1. Si, (B(Si) + Va(Si)) complex, defect charge -1, point group C3v: r2SCAN (remark: the ground state's spin is unsure) mean distance from B to 3 Si neighbours (for the defect's B, 64-site cell) 2.039 Å, net spin moment 2 μB